Calculated properties

NbS (niobium monosulfide) in P-6m2, hexagonal, (0001) slab, half a plane of S termination above Nb / r²SCAN / tensile surface stress τ averaged over in-plane directions 2.6 N/m
NbCrP in Pnma, orthorhombic, (001) slab, Nb termination above P / r²SCAN / tensile surface stress τ averaged over in-plane directions 1.3 N/m